Simulation summary

formula; space group; system; theory; remark; result
monoclinic zirconium oxide; -; fluorine-for-oxygen substitution, charge 0, spin 1/2, on the O site with 3 Zr at a mean 2.09 Å, about C1 symmetry, nucleus: Zr with 7 O at 2.06 to 2.25 Å, 3.41 Å from the atom with the most spin; PBEsol on HSE06 geometries; not checked against measurements; quadrupole interaction constant eQV_zz/h for zirconium-91 -26.0 MHz
HfZrO4; Pc; La on Zr's site, polar orthorhombic phase, Hf and Zr in alternate (001) planes, charge 0, spin 1/2, about C1 symmetry, nucleus: Zr with 7 O at 2.02 to 2.28 Å, 2.12 Å from the atom with the most spin; r2SCAN on HSE06 geometries; a lower, rearranged state exists; "quadrupole interaction constant eQV_zz/h for zirconium-91 36.8 MHz; ∫(ρ↑ − ρ↓) dV over the atom's Voronoi cell -0.012 electrons"